DFT results

With MACE-MPA-0+D3(BJ) (machine-learned potential), we obtain for a neutral vacancy on the aluminum sublattice (V_Al) in wurtzite aluminum nitride (space group P6₃mc) (36-atom cell, N-rich) a formation energy E_f of 5.67 eV.
Calculations on Sb substituting for Ti in Pb2ZrTiO6 (space group P4mm) (1 in 4) with PBEsol yield a theoretical largest gap near E_F of 2.281 eV and a theoretical gap between the highest occupied and lowest unoccupied levels of 0.000 eV.
Calculations on platinum ditelluride(112̄0) (space group P3̄m1) (6.1 Å film) with PBE yield a γ_surf of 0.65 J m-2.
With PBEsol, we obtain for ordered GeS₀.₂Te₀.₈(010) (space group Cm) (4.1 Å film) an IP of 4.47 eV.
Calculations on mercury selenide (space group I4̄m2) (under -0.75% of biaxial strain in the (001) plane) with PBEsol yield a theoretical gap between the highest occupied and lowest unoccupied levels of 0.000 eV.
Calculations on a neutral vacancy on the sodium sublattice (V_Na) (6-fold site) in Na₃AlP₂ (space group C2/c) (24-atom cell, from the pure elements) with PBE (remark: doubtful: it includes the strain energy of another functional's geometry) yield a formation energy E_f of 1.67 eV.
With SevenNet-0 (machine-learned potential), we obtain for a neutral vacancy on the gallium sublattice (V_Ga) (site 1 of 2) in ordered Ga₀.₅Al₀.₅N (space group P3m1) (32-atom cell, from the pure elements) a formation energy E_f of 7.01 eV.
Calculations on rutile hafnia(001) (4.8 Å film) with HSE06@PBE yield a conduction band minimum below the vacuum level of 1.91 eV. Measurements on HfO2 (phase not stated) find an electron affinity of 2.5 eV.
Calculations on InMo₃ (space group Fm3̄m) with PET-MAD-S 1.6 (machine-learned potential) yield a bulk modulus K of 205 GPa.
Calculations on ordered AlAs₀.₃₇₅P₀.₁₂₅Sb₀.₅ (space group R3m) with PBE+D3(BJ) (remark: doubtful: it includes the strain energy of another functional's geometry) yield an energy relative to the composition-weighted average of Al₂AsSb and Al₂PSb in their R3m forms of 1.096 meV/atom.
With HSE06, we obtain for ordered Si₀.₅Ge₀.₅ (space group P3m1) a theoretical smallest valence-to-conduction band gap at the same k-point of 1.536 eV.
Calculations on ordered W₀.₅Mo₀.₅Te₂ (space group Pmn2₁) with LDA yield a N(E) within ~0.4 eV of E_F of 0.311 states/eV per atom.
With PBE, we obtain for a neutral oxygen self-interstitial (Oᵢ) in thortveitite-type lutetium pyrosilicate (33-atom cell) a largest atomic shift in the host crystal of 0.469 Å.
With LDA, we obtain for Cd₂PCl (space group P3m1) (remark: doubtful: it includes the strain energy of another functional's geometry) a formation energy of -0.34 eV per atom.
Calculations on β-tin(110) (6.3 Å film) with PBE yield a mean distance to the closest neighbouring atom of 3.033 Å, a film thickness t from the outermost nuclear positions of 4.075 Å and a minimum interatomic distance of 3.033 Å.
Calculations on ordered Sn₀.₅Si₀.₅O₂(010) (space group Cmmm) (9.7 Å film) with PBEsol yield a conduction band minimum below the vacuum level of 5.71 eV.